Calculated properties

Crystal  Space group  lab value  Method  Result
Ba2Sr3CaO6  C2/m, no. 12  -  r²SCAN  density 5.189 g/cm^3; mean nearest-neighbor separation 2.522 Å; lattice parameter a 11.68 Å; b 5.252 Å; unit-cell edge length c 7.406 Å; conventional unit cell angle β 108.5 degrees
KAg3TiSe4  P-43m  -  r²SCAN  density 4.608 g/cm^3; mean nearest-neighbor separation 2.582 Å; lattice parameter a 6.397 Å; mean bond length between the Ti site and its 4 nearest neighbours 2.420 Å
RuIrGa2  P4/mmm  -  r²SCAN  density 13.17 g/cm^3; mean nearest-neighbor separation 2.607 Å; mean bond length at the Ir site for 8-fold coordination 2.607 Å; mean bond length at the Ru site for 8-fold coordination 2.607 Å
InGa5Sb4As2  P1, no. 1  -  r²SCAN  density 5.503 g/cm^3; mean nearest-neighbor separation 2.545 Å; lattice parameter a 7.402 Å; b 7.404 Å; unit-cell edge length c 7.408 Å; mean bond length between the Sb site and its 4 nearest neighbours 2.676 Å
PdCdAu2  F222, no. 22  -  r²SCAN  density 14.78 g/cm^3; mean nearest-neighbor separation 2.890 Å; mean bond length at the Au site for 12-fold coordination 2.898 Å; mean bond length at the Cd site for 12-fold coordination 2.898 Å
In2TiAlSb2P2  P1  -  r²SCAN  density 4.561 g/cm^3; mean nearest-neighbor separation 2.515 Å; lattice parameter a 5.975 Å; b 6.104 Å; unit-cell edge length c 7.400 Å; mean bond length between the Ti site and its 4 nearest neighbours 2.593 Å
MnWV4  I-4m2, no. 119  -  r²SCAN  density 8.814 g/cm^3; mean nearest-neighbor separation 2.584 Å; mean bond length at the W site for 16-fold coordination 2.906 Å; mean bond length at the Mn site for 16-fold coordination 2.908 Å
ScPt6Cu  P4/mmm  -  r²SCAN  density 17.58 g/cm^3; mean nearest-neighbor separation 2.747 Å; lattice parameter a 3.921 Å; unit-cell edge length c 7.858 Å; mean bond length between the Cu site and its 12 nearest neighbours 2.750 Å
Mn4Al3Ge  P4/mmm  -  GGA-PBEsol  density 6.316 g/cm^3; mean nearest-neighbor separation 2.505 Å; lattice parameter a 2.859 Å; unit-cell edge length c 12.01 Å; mean first-shell distance ⟨R⟩ for the Mn site 2.617 Å
VZrSnSe6  R3  -  r2SCAN+rVV10  density 5.574 g/cm^3; mean nearest-neighbor separation 2.544 Å; lattice parameter a 6.487 Å; unit-cell edge length c 18.02 Å; mean bond length between the V site and its 6 nearest neighbours 2.521 Å
ordered TaSi0.5Ge1.5  C2, no. 5  -  r²SCAN  density 10.64 g/cm^3; mean nearest-neighbor separation 2.586 Å; lattice parameter a 4.914 Å; b 8.828 Å; unit-cell edge length c 5.013 Å; conventional unit cell angle β 119.3 degrees
TiW2Pt2Al3  P4mm, no. 99  -  r²SCAN  density 12.15 g/cm^3; mean nearest-neighbor separation 2.678 Å; lattice parameter a 3.246 Å; unit-cell edge length c 11.50 Å; mean bond length between the W site and its 14 nearest neighbours 2.871 Å
Zr3Sc2Zn  P4/mmm  -  r²SCAN  density 5.402 g/cm^3; mean nearest-neighbor separation 3.056 Å; lattice parameter a 3.192 Å; unit-cell edge length c 12.94 Å; mean bond length between the Sc site and its 12 nearest neighbours 3.217 Å
Fe9SnSi2  Immm, no. 71  -  GGA-PBEsol  density 8.282 g/cm^3; mean nearest-neighbor separation 2.388 Å; lattice parameter a 3.986 Å; b 5.706 Å; unit-cell edge length c 11.94 Å; mean bond length at the Sn site for 8-fold coordination 2.538 Å
Rh3Al  Pm-3m  a = 3.808 Å (Cu3Au type); Rh3Al (phase not stated): density 10.089 g/cm³ (X-ray)  GGA-PBEsol  density 10.31 g/cm^3; mean nearest-neighbor separation 2.674 Å; lattice parameter a 3.781 Å; mean bond length between the Al site and its 12 nearest neighbours 2.674 Å
ordered Mg0.5Cd0.5Se  P-4m2, no. 115  -  r²SCAN  density 4.449 g/cm^3; mean nearest-neighbor separation 2.594 Å; lattice parameter a 4.279 Å; unit-cell edge length c 6.007 Å; mean bond length between the Se site and its 4 nearest neighbours 2.614 Å